Task: estimate the r²SCAN molecular dynamics result for one impact of a neutral 50 eV Ar atom on Mo(110) surface with θ_O = 0.5 ML in threefold hollow sites and (2×1) order (incident at 30° from the normal, on a line that passes 0.18 Å from Mo at the top and 1.82 Å from O 1.1 Å above the top, slab at 0 K) (remark: not checked against measurements; one trajectory, not a mean).
Answer: KE of reflected Ar 11.76 eV, E_f/E_i of the scattered Ar 23.5 %, final polar angle of the scattered Ar atom relative to the surface normal 25 deg and total scattering angle of reflected Ar with respect to the incident beam direction 162 deg

Q: What does r²SCAN ΔSCF on r²SCAN+rVV10 geometries give for a Cl atom (bonded to W) of intact adsorbed WCl5 on clean cubic TaN(100) in a distorted geometry (adsorbed at an areal density of 0.65/nm²) (remark: not checked against measurements; the thin slab distorts; the surface is metastable, as it has a lower form; the slab is probably too thin, so it may be 0.4 eV off)?
A: The ΔBE(Cl 2p3/2) vs. Cl bonded to H in HCl(g) (adsorbate-free surface work function Φ added) is -6.47 eV, the Cl 2p3/2 BE shift, initial-state part (adsorbate-free surface WF added, reference: Cl bonded to H in gas-phase HCl) is -3.01 eV and the electronic relaxation part of the work-function-corrected chlorine 2p3/2 XPS shift vs. Cl attached to H in HCl vapour (Φ of the adsorbate-free surface added) is -3.46 eV.